DFT results

VASP (PBEsol with hybrid band edges) predicts that BP incorporating 40% BAs and 10^18.92 beryllium atoms per cm³, grown at 900 °C with anion share 0.5 under a hydrogen pressure of 10^−3 bar and subsequently heat-treated at 575 °C has a log10 of the holes per cm³ of 18.77, a log10 of the compensating charge per cm³ of 13 and a supersaturation of 0.108 eV.
VASP (PBEsol) predicts that ZnTe grown at 1000 °C (anion share 0.45) with Li at a doping level of 10^15.87 cm⁻³ has a log10 of the holes per cm³ of 18.80, an acceptor level of 0.0447 eV and a supersaturation of -1.39 eV.
HSE06 (33% exact exchange in cubic BN) defect energies in mass action predicts that boron-doped diamond (C) with [B] = 10^19.5 cm⁻³ grown at 1700 °C has a log10 of the holes per cm³ of 17.87 and a supersaturation of -0.231 eV.
VASP (PBEsol with hybrid band edges) predicts that WS2 grown at 700 °C (anion share 0.1) with Ta at a doping level of 10^18.7 cm⁻³ has a log10 of the holes per cm³ of 17.37, an acceptor level of 0.203 eV, a log10 of the solubility per cm³ of 20.47 and a supersaturation of -0.688 eV.
VASP (PBEsol) gives aluminum-doped 4H-SiC with a doping concentration of 10^17.8 cm⁻³, annealed at 1200 °C after growth at 1500 °C, an anion share of 0.9 and a hydrogen pressure of 10^−1 bar (remark: hydrogen from H2 or its compound with the anion, whichever gives it the lower chemical potential) a log10 of the holes per cm³ of 17.31 and a supersaturation of -1.19 eV.
VASP (PBEsol with hybrid band edges) gives SiGe grown at 400 °C with 10% Ge and B doping of 10^19.55 cm⁻³ a log10 of the holes per cm³ of 19.55, an acceptor level of 0.0254 eV and a supersaturation of 0.619 eV.
Our DFT code (r2SCAN) predicts that GaSb grown at 680 °C (anion share 0.8) with Be at a doping level of 10^20.3 cm⁻³ has a log10 of the holes per cm³ of 20.30, an acceptor level of 0.00997 eV, a log10 of the solubility per cm³ of 20.57 and a supersaturation of -0.195 eV.
VASP (PBEsol with hybrid band edges) gives WSe2-based alloy (WS2 fraction: 20%, dopant: Ta, doping level: 10^20/cm³, growth temp.: 900 °C, anion share: 0.8) a log10 of the holes per cm³ of 19.03, an acceptor level of 0.167 eV and a supersaturation of -0.358 eV.
VASP (PBEsol with hybrid band edges) gives GaSb grown at 700 °C (anion share 1) with Zn at a doping level of 10^19.95 cm⁻³ a log10 of the holes per cm³ of 19.95, an acceptor level of 0.0107 eV, a log10 of the solubility per cm³ of 20.52 and a supersaturation of -0.336 eV.
VASP (PBEsol with hybrid band edges) predicts that CuI with 25% CuBr, doped with 10^18.3 cm⁻³ Li, grown at 225 °C with anion share 0.7 has a log10 of the holes per cm³ of 18.30 and a log10 of the compensating charge per cm³ of 17.39.
Our DFT code (r2SCAN) predicts that GaAs incorporating 20% GaP and 10^19.3 beryllium atoms per cm³, grown at 1000 °C with anion share 0.57 under a hydrogen pressure of 10^−1 bar and subsequently heat-treated at 550 °C has a log10 of the holes per cm³ of 19.30 and a supersaturation of -0.830 eV.
VASP (PBEsol with hybrid band edges) gives arsenic-doped ZnTe with a dopant concentration of 10^19.7 cm⁻³, annealed at 700 °C after growth at 1000 °C, an anion share of 0.25 and a hydrogen partial pressure of 10^0 bar a log10 of the holes per cm³ of 19.65, a log10 of the compensating charge per cm³ of 18.73 and a supersaturation of 0.0771 eV.
VASP (PBEsol with hybrid band edges) predicts that WS2-based alloy (WSe2 fraction: 17%, dopant: Nb, doping level: 10^20.7/cm³, growth temp.: 1000 °C, anion share: 0.9) has a log10 of the holes per cm³ of 20.70 and a supersaturation of 0.128 eV.
Our DFT code (r2SCAN) gives SnS grown at 680 °C (anion share 1) with Na at a doping level of 10^19 cm⁻³ a log10 of the holes per cm³ of 20.38, a log10 of the compensating charge per cm³ of 14.96, a log10 of the solubility per cm³ of 20.71 and a supersaturation of -0.457 eV.
Our DFT code (r2SCAN) predicts that Ge, doped with 10^20 cm⁻³ Ga, grown at 900 °C has a log10 of the holes per cm³ of 20.00, an acceptor level of 0.00847 eV and a supersaturation of -0.715 eV.
Our DFT code (r2SCAN) predicts that beryllium-doped GaAs with a dopant concentration of 10^19.3 cm⁻³, annealed at 550 °C after growth at 1000 °C, an anion share of 0.45 and a hydrogen partial pressure of 10^−1 bar has a log10 of the holes per cm³ of 19.30, a log10 of the solubility per cm³ of 20.71 and a supersaturation of -0.819 eV.
HSE (25% exact exchange in Si, 33% in Ge) defect energies with mass action predicts that Si with 30% Ge, doped with 10^19.6 cm⁻³ Ga and 10^16 cm⁻³ P, grown at 900 °C with 10^0 bar of hydrogen, annealed at 625 °C has a log10 of the holes per cm³ of 19.60, a log10 of the solubility per cm³ of 19.99 and a supersaturation of -0.192 eV.
VASP (PBEsol with hybrid band edges) gives beryllium-doped BP with a dopant concentration of 10^19 cm⁻³, annealed at 600 °C after growth at 1100 °C, an anion share of 0.5 and a hydrogen partial pressure of 10^−1 bar a log10 of the holes per cm³ of 18.76, an acceptor level of 0.0792 eV and a supersaturation of 0.0536 eV.
Our DFT code (r2SCAN) gives magnesium-doped CuGaO2 with a dopant concentration of 10^20.7 cm⁻³, grown at 1100 °C with anion and copper shares of 1 and 0.5 respectively a log10 of the holes per cm³ of 20.30, a log10 of the solubility per cm³ of 21.49 and a supersaturation of -0.450 eV.
VASP (PBEsol with hybrid band edges) gives GaSb with 12% AlSb, doped with 10^19.8 cm⁻³ Mg, grown at 700 °C with anion share 1 a log10 of the holes per cm³ of 19.75, a log10 of the solubility per cm³ of 19.47 and a supersaturation of 0.130 eV.
Our DFT code (r2SCAN) predicts that cadmium-doped InSe with a dopant concentration of 10^17.55 cm⁻³, annealed at 400 °C after growth at 650 °C, an anion share of 1 and a hydrogen partial pressure of 10^0 bar has a log10 of the holes per cm³ of 17.41, a log10 of the compensating charge per cm³ of 14.86, a log10 of the solubility per cm³ of 17.59 and a supersaturation of -0.00766 eV.
VASP (PBEsol with hybrid band edges) gives WS2-based alloy (WSe2 fraction: 5%, dopant: Nb, doping level: 10^20.65/cm³, growth temp.: 1100 °C, anion share: 0.8) a log10 of the holes per cm³ of 20.65, an acceptor level of 0.184 eV, a log10 of the solubility per cm³ of 20.52 and a supersaturation of 0.0902 eV.
VASP (PBEsol with hybrid band edges) predicts that arsenic-doped WSe2 with a dopant concentration of 10^17.1 cm⁻³, annealed at 425 °C after growth at 1100 °C, an anion share of 0.15 and a hydrogen partial pressure of 10^−3.5 bar has a log10 of the holes per cm³ of 16.44, an acceptor level of 0.189 eV and a supersaturation of -0.958 eV.
VASP (PBEsol with hybrid band edges) gives Si:Ga ([Ga] = 10^20 cm⁻³) grown at 600 °C a log10 of the holes per cm³ of 19.99, an acceptor level of 0.0431 eV and a supersaturation of 0.525 eV.
Our DFT code (r2SCAN) gives GaAs grown at 550 °C (anion share 0.3) with Mg at a doping level of 10^19.5 cm⁻³ a log10 of the holes per cm³ of 19.50, a log10 of the compensating charge per cm³ of 16.63 and a supersaturation of 0.338 eV.
VASP (PBEsol with hybrid band edges) gives GaAs incorporating 35% GaP and 10^18.9 magnesium atoms per cm³, grown at 1000 °C with anion share 0.5 under a hydrogen pressure of 10^−1 bar and subsequently heat-treated at 475 °C a log10 of the holes per cm³ of 18.84, an acceptor level of 0.0269 eV and a supersaturation of 0.000391 eV.
VASP (PBEsol with hybrid band edges) gives GaAs-based alloy (GaP fraction: 42%, dopant: Zn, doping level: 10^19.6/cm³, growth temp.: 600 °C, anion share: 0.7) a log10 of the holes per cm³ of 19.41, an acceptor level of 0.0319 eV, a log10 of the compensating charge per cm³ of 18.74 and a supersaturation of 0.124 eV.
HSE (33% exact exchange) defect energies in mass action gives CdTe:As,Cl ([As] = 10^17.3 cm⁻³, [Cl] = 10^16.8 cm⁻³) grown at 400 °C with anion share 0.2 a log10 of the holes per cm³ of 16.90, a log10 of the solubility per cm³ of 17.20 and a supersaturation of 0.0314 eV.
VASP (PBEsol with hybrid band edges) predicts that germanium-doped GaAs with a dopant concentration of 10^16.4 cm⁻³, annealed at 350 °C after growth at 550 °C, an anion share of 0.8 and a hydrogen partial pressure of 10^−3.5 bar (remark: an upper limit) has a log10 of the holes per cm³ of 0.0000.
VASP (PBEsol) gives GaAs incorporating 35% AlAs and 10^19.1 zinc atoms per cm³, grown at 520 °C with anion share 0.5 under a hydrogen pressure of 10^−3 bar and subsequently heat-treated at 350 °C a log10 of the holes per cm³ of 19.10, an acceptor level of 0.0376 eV and a supersaturation of -0.264 eV.
HSE (33% exact exchange) defect energies in mass action gives SnSe, doped with 10^18.55 cm⁻³ Na, grown at 300 °C with anion share 1 a log10 of the holes per cm³ of 18.56, a log10 of the compensating charge per cm³ of 12.57, a log10 of the solubility per cm³ of 18.76 and a supersaturation of -0.0480 eV.
VASP (PBEsol with hybrid band edges) predicts that SnO grown at 400 °C (anion share 1) with Tl at a doping level of 10^17.5 cm⁻³ has a log10 of the holes per cm³ of 17.48, an acceptor level of 0.0606 eV and a supersaturation of -0.230 eV.